Computed values

- Ru (P63/mmc, no. 194), Mo_Ru-H_i pair, 96-site cell, d_pair = 4.51 Å, 1 host neighbor in common, CN(H–Ru) = 6: r2SCAN meta-GGA (remark: not checked against measurements) binding energy (positive for attraction) 0.009 eV
- cubic In2O3, Mn atom occupying an In lattice site (Mn_In), at the In site with 6 O neighbors (average distance 2.19 Å), spin moment 3 μB in the +1 charge state and 4 μB in the 0 charge state, with the +1 charge state in a metastable structure: DD-r2SCAN (remark: the host also self-traps holes; such barriers missed their lab check, and real ones can be far lower) classical hole capture barrier at charge 0 from the configuration coordinate diagram 0.14 eV, hole capture barrier from Marcus theory (initial charge state 0) 0.04 eV
- amorphous InGaZnO_x (In/Ga/Zn molar ratio 4/2/3), O atom (bonded to 2 In and 1 Ga; 3.45 Å from the defect) at an O vacancy with one H 2.8 Å away (charge -1; as H on metal; the missing O was bonded to 3 In; the metals nearest to the vacant site are In at 1.9 Å, In at 2.0 Å, In at 2.5 Å, In at 3.1 Å and In at 3.2 Å): r2SCAN meta-GGA (remark: such values missed their lab check; a learned potential made the glass; metals trap two of the electrons, and in HSE06 such forms are almost never as stable as charge +1) ¹⁷O quadrupolar coupling constant C_Q 5.15 MHz, electric-field-gradient (EFG) asymmetry η 0.37
- single adatom of Ta on a one-layer-thick WSe2 sheet: DFT (PBEsol) (remark: the same calculation in r2SCAN+rVV10 missed its lab check on metal adatoms; a closer site of lower spin may have been missed; the adatom is metastable, as it's lower once it enters or rearranges the surface) adsorption energy referenced to the isolated gas-phase atom (negative if bound) -2.358 eV
- distorted-rutile NbO2 (I41/a, no. 88), Ag interstitial (Ag_i), using elemental reference phases for the atomic chemical potentials: rev-vdW-DF2 with HSE06 band edges (remark: a lower state may be missing; not checked against measurements) formation energy with the Fermi level at midgap 4.39 eV, defect charge state q (EF at midgap) 1 e
- GaAs(110) clean surface, reaction Ga(CH3)3(g) → Ga(CH3)2* + CH3* (dissociative adsorption; Ga(CH3)2 goes to the As atom and CH3 to the In atom) at two bonded surface atoms (bare In and bare As), A = 1.35 nm² per surface cell: r2SCAN+rVV10 zero-point energy correction to the reaction energy from the separated reactants to the product 0.05 eV
- bare monoclinic WO3(001), etch step CH2F2(g) → CH2F (on 1 O) + F (on 1 W) (CH2F2 breaking its C-F bond), 1.08 nm² cell: rev-vdW-DF2//r2SCAN+rVV10 (remark: not checked against measurements) Ea from the adsorbed state 1.33 eV, transition-state energy relative to the separated reactants 0.87 eV, Ea,rev 1.31 eV, effective activation energy Ea,eff (largest uphill climb from any state to a later one) 1.33 eV
- amorphous InGaZnO_x (In/Ga/Zn molar ratio 1/1/2), Zn atom (bonded to 4 O; 2.59 Å from the defect) at interstitial H (charge -1; as a hydroxyl; nearest metals Zn at 2.5 Å, Zn at 2.6 Å, Ga at 2.7 Å, In at 2.9 Å and Zn at 3.0 Å): LAK on r2SCAN geometries (remark: such values missed their lab check; a learned potential made the glass; metals trap two of the electrons, and in HSE06 such forms are almost never as stable as charge +1; includes a lasting rearrangement of the glass) ⁶⁷Zn quadrupolar coupling constant C_Q 11.6 MHz